Crystal & Case & Theory & Remark & Result \\
\hline
near-interface Ga dangling bond (three N neighbours) with an extra Br, SiO$_{2}$ on polar-face GaN & distance from interface 1 0.7 Å, within GaN, (0001) Ga-face in contact with SiO$_{2}$ & HSE06 & one site in one model; the site was built around H, so may be tight; a lower structure may be missing; the passivant doesn't stay bonded at the defect; the defect moves or rebonds away from this site; not checked against measurements & bromine binding energy (positive when bound, relative to the free atom) for a charge-conserving reaction at q = 0 2.98 eV; bromine binding energy (positive when bound, relative to the free atom) for a charge-conserving reaction at q = -1 3.14 eV; bromine binding energy referenced to the isolated atom (Fermi energy at the center of the GaN bandgap, positive if favorable) 1.59 eV; bromine binding energy referenced to the isolated atom in the n-type limit (Fermi energy at the CBM of GaN, positive if favorable) 2.98 eV \\
SiO$_{2}$ on Si$_{0.75}$Ge$_{0.25}$(001) with the in-plane lattice parameter of the Si$_{0.75}$Ge$_{0.25}$ fixed to that of Si & Si dangling bond (backed by two Si and one Ge, a centre of the Pb family) with added Br near the interface, 0.9 Å deep in Si$_{0.75}$Ge$_{0.25}$, measured from interface 1 & r2SCAN & one site in one model; the site was built around H, so may be tight; a lower structure may be missing; not checked against measurements & bromine binding energy (positive when bound, relative to the free atom) for a charge-conserving reaction at q = 0 3.32 eV; energy released on binding a free Br atom when E$_{F}$ lies at the top of the Si$_{0.75}$Ge$_{0.25}$ valence band 3.32 eV; bromine binding energy referenced to the isolated atom (Fermi energy at the center of the Si$_{0.75}$Ge$_{0.25}$ bandgap, positive if favorable) 3.32 eV; bromine binding energy referenced to the isolated atom in the n-type limit (Fermi energy at the CBM of Si$_{0.75}$Ge$_{0.25}$, positive if favorable) 3.09 eV \\